Computed values

crystal & system & theory & remark & molecular adsorption energy (negative if bound) [eV] \\
\hline
bare (0001) face of ruthenium & tetrakis(tert-butoxo)hafnium adsorbed on a full inhibitor layer of (dimethylamino)trimethylsilane (bound by SiMe3(NMe2) → SiC5H14N* + ½ H2; 1.9 per nm²), less one molecule per cell,, supercell area of 1.57 nm² & rev-vdW-DF2//r2SCAN+rVV10 & not checked against measurements; the inhibitors move aside, over an unknown barrier & -0.97 \\
Cl-terminated α-cristobalite SiO$_{2}$(101) (4.9 Cl/nm²) & HfCl4 adsorbed, supercell area of 1.63 nm² & ωB97M-V//r2SCAN+rVV10 & not checked against measurements & -0.44 \\
amorphous HfO$_{2}$ with 6.7 OH per 100 Å² of surface & dichlorobis(cyclopentadienyl)hafnium adsorbed on a full inhibitor layer of butanethiol (bound by BuSH + OH* → C4H9S* + H2O; 3.3 per nm²), supercell area of 1.19 nm² & r2SCAN+rVV10 & not checked against measurements; one patch of a glass that a learned potential made & -0.83 \\
amorphous Al$_{2}$O$_{3}$ with 7.2 OH per 100 Å² of surface & MoO2Cl2 adsorbed on a full inhibitor layer of 1,2,4-triazole (bound by triazole + OH* → C2H2N3* + H2O; 2.7 per nm²), supercell area of 1.11 nm² & HSE06-D3(BJ)//r2SCAN+rVV10 & not checked against measurements; one patch of a glass that a learned potential made; the slab has a lower form & -1.39 \\
bare (110) face of tungsten & dicarbonyl(cyclopentadienyl)cobalt adsorbed, supercell area of 1.13 nm² & optB88-vdW//r2SCAN+rVV10 & not checked against measurements; the adsorbed molecule has a nearly broken bond & -4.13 \\
GaN(0001) with 3/4 ML OH and 1/4 ML H$_{2}$O on the top-layer Ga atoms & aniline adsorbed, supercell area of 1.05 nm² & optB88-vdW//r2SCAN+rVV10 & not checked against measurements; the polar slab has an unscreened field; the slab has a lower form & -0.83 \\
β-Si$_{3}$N$_{4}$(0001) with 6.0 × 10¹⁴ cm⁻² OH and 6.0 × 10¹⁴ cm⁻² NH & MoF6 adsorbed, supercell area of 1.50 nm² & optB88-vdW//r2SCAN+rVV10 & not checked against measurements; includes a surface proton's move; the slab has a lower form & -0.68 \\
2×1-reconstructed Si(100) with both atoms of each dimer terminated by one H apiece & GeCl4 adsorbed, supercell area of 1.18 nm² & optB88-vdW//r2SCAN+rVV10 & not checked against measurements & -0.45 \\
amorphous WO$_{3}$ with an OH density of 4.1 nm⁻², as a model of native W oxide & 3-hexyne adsorbed, supercell area of 1.46 nm² & ωB97M-V//r2SCAN+rVV10 & not checked against measurements; one patch of a glass that a learned potential made & -0.90 \\
amorphous TiO$_{2}$ with 4.1 OH per 100 Å² of surface & HfCl4 adsorbed on a full inhibitor layer of butanethiol (bound by BuSH + OH* → C4H9S* + H2O; 2.7 per nm²), supercell area of 1.46 nm² & rev-vdW-DF2//r2SCAN+rVV10 & not checked against measurements; one patch of a glass that a learned potential made & -1.67 \\
clean TiN (100) facet & MoOF4 adsorbed, supercell area of 1.16 nm² & r2SCAN+rVV10 & not checked against measurements & -5.26 \\
bare (111) face of copper & tetrakis(dimethylamido)hafnium adsorbed on a full inhibitor layer of methanesulfonic acid (bound by MeSO3H → CH3SO3* + ½ H2; 5.4 per nm²), less one molecule per cell,, supercell area of 1.48 nm² & r2SCAN+rVV10 & not checked against measurements; the inhibitors move aside, over an unknown barrier; the reference layer relaxed to a lower form & -1.28 \\
amorphous MoO$_{3}$ with an OH density of 4.1 nm⁻², as a model of native Mo oxide & bis(acetylacetonato)dicarbonylruthenium adsorbed, supercell area of 1.46 nm² & rev-vdW-DF2//r2SCAN+rVV10 & not checked against measurements; one patch of a glass that a learned potential made & -1.06 \\
amorphous Si$_{2}$N$_{2}$O (1.7 NH$_{2}$/nm², 3.4 OH/nm², 3.4 NH/nm²) & GeH4 adsorbed, supercell area of 1.18 nm² & ωB97M-V//r2SCAN+rVV10 & not checked against measurements; one patch of a glass that a learned potential made; the slab has a lower form & -0.33 \\
bare Mo(110) & MoO2Cl2 adsorbed on a full inhibitor layer of aniline (bound by aniline → C6H6N* + ½ H2; 2.6 per nm²), less one molecule per cell,, 1.54 nm² cell & r2SCAN+rVV10 & not checked against measurements & -5.66 \\
bare Co(0001) & MoO2Cl2 adsorbed on a full inhibitor layer of butanethiol (bound by BuSH → C4H9S* + ½ H2; 6.1 per nm²), 1.47 nm² cell & optB88-vdW//r2SCAN+rVV10 & not checked against measurements & -0.58 \\